DFT results

formula & system & method & remark & principal ¹³C hyperfine value (smallest in size) [MHz] & principal ¹³C hyperfine value (middle in size) [MHz] & principal ¹³C hyperfine value (largest in size) [MHz] & core-polarization part of the isotropic ¹³C hyperfine coupling [MHz] \\
\hline
4H-SiC & S_C–N_C center, 4H polytype, charge 0, spin 1/2, on the hexagonal site of C and the quasi-cubic site of C, about Cs symmetry, nucleus: C with 4 Si at 1.88 to 1.89 Å, 3.56 Å from the atom with the most spin, mean of 2 alike & DFT-HSE06 & probably depends on the cell's size & 26.8 & 27.0 & 27.7 & 0.74 \\